r²SCAN gives trigonal Hf3Tl2C2 (P-3m1) a ρ of 12.97 g/cm^3, a decomposition energy (negative if stable) of 63 meV atom⁻¹, a cohesive energy per atom of 6.18 eV per atom and a density of states at the Fermi level of 0.31 per eV per atom.

r2SCAN+rVV10 predicts that monoclinic Cs2PtTe3 (P2_1/m) has a ρ of 5.83 g/cm^3 and a cohesive energy per atom of 3.41 eV per atom.

r²SCAN predicts that cubic TiFe3Co8Ge4 (Pm-3m) has a ρ of 8.62 g/cm^3, a decomposition energy (negative if stable) of 12 meV atom⁻¹, a cohesive energy per atom of 4.77 eV per atom and a density of states at the Fermi level of 0.19 per eV per atom.

r²SCAN gives monoclinic Zr11C8 (C2/m) (spin-restricted) a ρ of 6.33 g/cm^3, a cohesive energy per atom of 7.39 eV per atom and a density of states at the Fermi level of 0.309 per eV per atom.

r²SCAN gives trigonal ScHf3N4Te2 (P-3m1) a ρ of 8.92 g/cm^3, a cohesive energy per atom of 6.32 eV per atom and a density of states at the Fermi level of 0.12 per eV per atom.

r²SCAN gives triclinic Cs8RaTi2O9 (P1) a ρ of 4.97 g/cm^3, a decomposition energy (negative if stable) of 44 meV atom⁻¹ and a cohesive energy per atom of 4.30 eV per atom.

r²SCAN predicts that orthorhombic TaRh (Pmma) has a ρ of 15.01 g/cm^3, a decomposition energy (negative if stable) of 54 meV atom⁻¹, a cohesive energy per atom of 7.13 eV per atom and a density of states at the Fermi level of 0.79 per eV per atom.

r²SCAN gives orthorhombic Y2Si3 (Cmcm) a ρ of 4.35 g/cm^3, a decomposition energy (negative if stable) of 44 meV atom⁻¹, a cohesive energy per atom of 5.16 eV per atom and a density of states at the Fermi level of 0.36 per eV per atom.

r²SCAN gives Li4Zn3S5 (R3m) a ρ of 2.98 g/cm^3 and a cohesive energy per atom of 3.34 eV per atom.

r2SCAN+U gives norbergite-type Fe3BO6 a ρ of 4.74 g/cm^3 and a decomposition energy (negative if stable) of 3 meV atom⁻¹.

r²SCAN predicts that hexagonal AgTi12B6O6N6 (P-62m) has a ρ of 4.77 g/cm^3, a decomposition energy (negative if stable) of 112 meV atom⁻¹, a cohesive energy per atom of 6.50 eV per atom and a density of states at the Fermi level of 0.23 per eV per atom.

r2SCAN+rVV10 gives Ra5N3 (R-3m) a ρ of 7.15 g/cm^3 and a cohesive energy per atom of 3.24 eV per atom.